Calculated properties

With r2SCAN+rVV10, we obtain for one N2 molecule in amorphous HfSiO4 (at one cell's lowest site, centred 2.97 Å from the nearest atom of the undisturbed glass, closest contact N to Hf 2.65 Å, at rest) (remark: a learned potential made the glass) a rigid-host harmonic ω_max of the guest of 2500 1/cm, a 2nd highest guest harmonic frequency in the frozen-host approximation of 230 1/cm, a 3rd highest harmonic frequency from the guest-only partial Hessian of 190 1/cm, a harmonic vibrational frequency of the guest's 4th highest mode with the glass atoms frozen of 120 1/cm, a harmonic vibrational frequency of the guest's 5th highest mode with the glass atoms frozen of 70 1/cm and a harmonic vibrational frequency of the guest's 6th highest mode with the glass atoms frozen of 60 1/cm.

Calculations on one CH4 molecule in a-SiC:H with 42 at.% H (modeled as Si40C44H60) (saddle-point configuration at the limiting constriction of one cell, centered 1.52 Å from the nearest atom of the unperturbed glass matrix, minimum contact distance 1.77 Å (H to H)) with r2SCAN+rVV10 (remark: the glass is a bond-switching model; a lower path may be missing) yield a rigid-host harmonic ω_max of the guest of 3240 1/cm, a 2nd highest guest harmonic frequency in the frozen-host approximation of 3200 1/cm, a 3rd highest harmonic frequency from the guest-only partial Hessian of 3160 1/cm, a harmonic vibrational frequency of the guest's 4th highest mode with the glass atoms frozen of 3050 1/cm, a harmonic vibrational frequency of the guest's 5th highest mode with the glass atoms frozen of 1550 1/cm and a harmonic vibrational frequency of the guest's 6th highest mode with the glass atoms frozen of 1540 1/cm.